r2SCAN with HSE06 band edges run on Al2O3 with a Mn3Zr metal gate (remark: a learned potential made the glass; doubtful) finished: hole barrier = 4.642 eV
r2SCAN+rVV10 run on tetragonal MgF2(110) covered by monoclinic TaS3(10-1) (remark: this method failed a lab check: work of separation) finished: work of separation = 0.22 J/m²
HSE06 run on film of cubic Si(110) on cubic ZnS(110) (remark: this method missed its lab check) finished: conduction offset (film less substrate) = -0.56 eV
r2SCAN+rVV10 run on interface between Pb(111) and Ti-ended TiB2(0001) (aluminium diboride type) finished: work of separation = 2.89 J/m², work of adhesion (at most twice the metal's surface energy) = 0.93 J/m², contact angle = 0 degrees, spacing = 2.46 Å